* 2H-TaS2 (space group P63/mmc), sheet, 4 layers: r2SCAN+D3(BJ) ⟨d_NN⟩ 2.467 Å, out-of-plane distance between the outermost atoms 21.56 Å, mean interlayer distance 6.151 Å
* antimony thiophosphate (SbPS4) (space group C222_1), (110) surface, 10.9 Å film: GGA-PBEsol (remark: doubtful: the cells may differ in a second way, such as a distortion that only some of them made, so their differences needn't come from the stated change) ionization energy 6.1 eV